CdI2-type silicon(IV) sulfide [P-3m1, #164] was studied in PBEsol on HSE06 bands + SOC, where its directionally averaged electron mobility at 300 K equals 101.2 cm² V⁻¹ s⁻¹, its 300 K electron mobility parallel to the basal plane equals 145.5 cm² V⁻¹ s⁻¹, its electron mobility along the c axis at 300 K equals 12.51 cm² V⁻¹ s⁻¹, its electron mobility parallel to the applied stress at 300 K equals 145.5 cm² V⁻¹ s⁻¹, its electron mobility μ<sub>e</sub> at 300 K averaged over directions normal to the stress axis equals 79.02 cm² V⁻¹ s⁻¹ and its orientation-averaged mobility of holes at 300 K equals 50.51 cm² V⁻¹ s⁻¹.
Within PBEsol on HSE06 bands + SOC, K<sub>2</sub>PdSe<sub>2</sub> [Immm, #71] is found to have a directionally averaged electron mobility at 300 K of 23.45 cm² V⁻¹ s⁻¹.
Within PBEsol on HSE06 bands + SOC, CdI2-type hafnium(IV) sulfide (sheared by +1.2% between the [1-100] and [11-20] axes) is found to have a directionally averaged electron mobility at 300 K of 29.13 cm² V⁻¹ s⁻¹ and an orientation-averaged mobility of holes at 300 K of 21.98 cm² V⁻¹ s⁻¹.
LiYS<sub>2</sub> [I4<sub>1</sub>/amd, #141] was studied in PBEsol on HSE06 bands + SOC, where its directionally averaged electron mobility at 300 K equals 50.70 cm² V⁻¹ s⁻¹, its 300 K electron mobility parallel to the basal plane equals 63.88 cm² V⁻¹ s⁻¹ and its electron mobility along the c axis at 300 K equals 24.36 cm² V⁻¹ s⁻¹.
Within PBEsol on HSE06 bands + SOC, NaAlPH [P6<sub>3</sub>mc, #186] is found to have a directionally averaged electron mobility at 300 K of 87.68 cm² V⁻¹ s⁻¹, a 300 K electron mobility parallel to the basal plane of 109.0 cm² V⁻¹ s⁻¹, an electron mobility along the c axis at 300 K of 44.98 cm² V⁻¹ s⁻¹, an orientation-averaged mobility of holes at 300 K of 17.69 cm² V⁻¹ s⁻¹, a μ<sub>h</sub> (⊥ c, 300 K) of 16.47 cm² V⁻¹ s⁻¹ and a 300 K hole mobility along the crystallographic c axis of 20.13 cm² V⁻¹ s⁻¹.
Within PBEsol on HSE06 bands + SOC, beta-dimagnesium silicide (ε<sub>biax</sub> = +2% in the (110) plane) is found to have a directionally averaged electron mobility at 300 K of 424.6 cm² V⁻¹ s⁻¹, an electron mobility μ<sub>n</sub> (avg. in strained plane, T = 300 K) of 513.1 cm² V⁻¹ s⁻¹, an electron mobility perpendicular to the strained plane at 300 K of 247.7 cm² V⁻¹ s⁻¹, an orientation-averaged mobility of holes at 300 K of 269.1 cm² V⁻¹ s⁻¹, an average hole mobility in the strained plane at 300 K of 123.9 cm² V⁻¹ s⁻¹ and a hole drift mobility perpendicular to the plane of strain (T = 300 K) of 559.4 cm² V⁻¹ s⁻¹. As measured, unstrained Mg2Si (antifluorite, Fm-3m) has an electron mobility of 400 cm²/(V s) and a hole mobility of 70 cm²/(V s) (298 K).
Si<sub>4</sub>C<sub>3</sub>Ge [I-42m, #121] (uniaxial [001] strain of +1.6%) was studied in PBEsol on HSE06 bands + SOC (remark: doubtful), where its directionally averaged electron mobility at 300 K equals 3837 cm² V⁻¹ s⁻¹, its electron mobility μ<sub>e</sub> at 300 K averaged over directions normal to the stress axis equals 3012 cm² V⁻¹ s⁻¹, its orientation-averaged mobility of holes at 300 K equals 198.2 cm² V⁻¹ s⁻¹, its 300 K mobility of holes in the loading direction equals 131.9 cm² V⁻¹ s⁻¹ and its 300 K mobility of holes averaged over directions perpendicular to the stress equals 231.4 cm² V⁻¹ s⁻¹.
Within PBEsol on HSE06 bands + SOC, ordered In<sub>0.5</sub>Al<sub>0.5</sub>N [Pmn2<sub>1</sub>, #31] (uniaxial [010] strain of +1.6%) is found to have a directionally averaged electron mobility at 300 K of 624.4 cm² V⁻¹ s⁻¹, an electron mobility parallel to the applied stress at 300 K of 753.6 cm² V⁻¹ s⁻¹, an electron mobility μ<sub>e</sub> at 300 K averaged over directions normal to the stress axis of 559.8 cm² V⁻¹ s⁻¹, an orientation-averaged mobility of holes at 300 K of 38.06 cm² V⁻¹ s⁻¹, a 300 K mobility of holes in the loading direction of 6.996 cm² V⁻¹ s⁻¹ and a 300 K mobility of holes averaged over directions perpendicular to the stress of 53.59 cm² V⁻¹ s⁻¹.
Ca<sub>2</sub>SeH<sub>2</sub> [I4/mmm, #139] was studied in PBEsol on HSE06 bands + SOC, where its directionally averaged electron mobility at 300 K equals 62.72 cm² V⁻¹ s⁻¹, its 300 K electron mobility parallel to the basal plane equals 59.10 cm² V⁻¹ s⁻¹ and its electron mobility along the c axis at 300 K equals 69.96 cm² V⁻¹ s⁻¹.